formula; space group; case; method; remark; result; lab value
Mo₂In₂C; P6₃/mmc; -; PBEsol; -; electronic DOS in a window of about ±0.2 eV centered on the Fermi energy 0.484 states/eV per atom; -
IrBi₂; C2/m; -; HSE06; -; computed electronic band gap 0.00 eV; IrBi2 (phase not stated): band gap 0 eV (a metal, no gap)
MgGeTeO₆; P312; -; r2SCAN; -; electron band mass 0.38 mₑ; -
TaPt; Pm-3m; -; r2SCAN; -; "electronic DOS in a window of about ±0.2 eV centered on the Fermi energy 1.313 states/eV per atom; average electron speed at the Fermi level 4.584 10⁵ m/s"; -
PN₂F₅; Immm; -; GW (G0W0 from HSE06); -; computed electronic band gap 13.29 eV; -
Nb₃B₂; P4/mbm; +1.2% biaxial strain in the (001) plane; MACE-MPA-0 (machine-learned potential); -; volume per atom 13.0 Å3/atom; -
CaCdPH; P63mc; +1% biaxial strain in the (0001) plane; HSE06; -; computed electronic band gap 1.93 eV; -
TiPt3S3Se5; P3m1; -; r2SCAN+D3(BJ); -; "elastic stiffness coefficient c44 18.82 GPa; Poisson's ratio (Voigt–Reuss–Hill average) 0.230"; -
TaV₇; I4/mmm; at 4 GPa; HISS; -; volume per atom 13.4 Å3/atom; -
K₃GaF₆; I4/m; -; HSE06; -; "crystallographic density Dx 3.027 g/cm³; avg. NN distance rNN 2.133 Å; lattice parameter a 6.100 Å; unit-cell edge length c 8.876 Å; Ga-site bond length averaged over the 6 nearest neighbours 1.903 Å"; -
NaSmSe₂; R3̄m; -; mBEEF; -; "electronic DOS in a window of about ±0.2 eV centered on the Fermi energy 0.782 states/eV per atom; average electron speed at the Fermi level 1.091 10⁵ m/s; spin polarisation in the vicinity of the Fermi level 99.98 %; highest spin moment of any atom 5.224 Bohr magnetons"; -
Ir₅Ag; P4/mmm; -; PBEsol; -; "elastic stiffness coefficient c33 415.5 GPa; elastic stiffness coefficient c44 151.4 GPa; Poisson's ratio (Voigt–Reuss–Hill average) 0.280; polycrystalline longitudinal sound velocity 5.006 km/s; transverse acoustic velocity vT in polycrystalline form 2.769 km/s; θD from elastic constants 376.7 K"; -
ordered Hf₀.₅Zr₀.₅N; R3̄m; -; PET-MAD-S 1.6 (machine-learned potential); -; relative total energy (P6̄m2 phase taken as zero) -1.74 meV per atom; -
Au₂Ag₆Bi; Immm; +2.25% shear strain between [100] and [001]; r2SCAN+SOC; doubtful; electronic DOS in a window of about ±0.2 eV centered on the Fermi energy 0.252 states/eV per atom; -
Fe₃Zn; I4/mmm; -; r2SCAN; doubtful: it relaxed to a cell whose proportions differ from the given one's by over 8%; net magnetic moment μ 1.99 μ_B/atom; -
SnF₂; P4/nmm; -; HISS; -; computed Eg (direct) 4.455 eV; -
La₄HF₃Cl₈; Imm2; at 1 GPa; HSE12; -; computed electronic band gap 5.87 eV; -
Zn4Ag4Bi3Sb; I4mm; -; PET-OMAD-S (machine-learned potential); -; "G_VRH 14.31 GPa; VRH Young's modulus 40.09 GPa; elastic stiffness coefficient c11 84.73 GPa; elastic stiffness coefficient c12 44.91 GPa; elastic stiffness coefficient c13 67.23 GPa; elastic stiffness coefficient c33 105.0 GPa"; -
NbGe₂; I4/mmm; +1.5% biaxial strain in the (001) plane; PBEsol; -; "electronic DOS in a window of about ±0.2 eV centered on the Fermi energy 0.325 states/eV per atom; average electron speed at the Fermi level 6.771 10⁵ m/s; E(ε) − E(0) 7.261 meV per atom; ⟨σ∥⟩ (tension positive) 4.869 GPa"; -
Hf5Fe4Au; P4/mmm; -; HSE06; -; computed electronic band gap 0.00 eV; -
TaW₆Cu; P4/mmm; -; r2SCAN; -; electronic DOS in a window of about ±0.2 eV centered on the Fermi energy 0.541 states/eV per atom; -
L10 CoNi; -; started as Cmmm; PBEsol; -; volume per atom 10.4 Å3/atom; -
Na₆CrFeSi₂C₂O₁₄; Pm; +1.5% shear strain between [010] and [100]; HSE06; not the ground state; net magnetic moment μ 0.31 μ_B/atom; -
LaYAl₂O₆; Imm2; +0.8% uniaxial strain along [100]; r2SCAN; -; electron band mass 0.76 mₑ; -